Simulation summary

With rev-vdW-DF2//r2SCAN+rVV10, we obtain for trimethylaluminium adsorbed on a full inhibitor layer of (dimethylamino)trimethylsilane (bound by SiMe3(NMe2) → SiC5H14N* + ½ H2; 2.0 per nm²), less one molecule per cell, on W(110) (clean surface) (in-plane cell area 1.48 nm²) (remark: not checked against measurements) an energy of molecular adsorption, with negative values meaning bound of -1.86 eV.
Calculations on Hf(NO3)4 adsorbed on a full inhibitor layer of acetic acid (bound by AcOH + NH2* → C2H3O2* + NH3; 4.3 per nm²), less one molecule per cell, on a-Si₃N₄ with 4.3 NH₂/nm² and 4.3 NH/nm² (in-plane cell area 1.16 nm²) with rev-vdW-DF2//r2SCAN+rVV10 (remark: not checked against measurements; one patch of a glass that a learned potential made; the slab has a lower form) yield an energy of molecular adsorption, with negative values meaning bound of -1.07 eV.
Calculations on MoCl5 adsorbed on a full inhibitor layer of tris(dimethylamino)(methyl)silane (bound by SiMe(NMe2)3 → SiC5H15N2* + C2H6N*; 1.3 per nm²), less one molecule per cell, on Mo(110) (clean surface) (in-plane cell area 1.54 nm²) with rev-vdW-DF2//r2SCAN+rVV10 (remark: not checked against measurements; its electronic state is in doubt) yield an energy of molecular adsorption, with negative values meaning bound of -6.71 eV.
Calculations on MoO2Cl2 adsorbed on a full inhibitor layer of acetic acid (bound by AcOH + OH* → C2H3O2* + H2O; 3.4 per nm²), less one molecule per cell, on amorphous SiO₂ with 4.1 OH per 100 Å² of surface (in-plane cell area 1.45 nm²) with HSE06-D3(BJ)//r2SCAN+rVV10 (remark: not checked against measurements; one patch of a glass that a learned potential made; the slab has a lower form) yield an energy of molecular adsorption, with negative values meaning bound of -0.86 eV.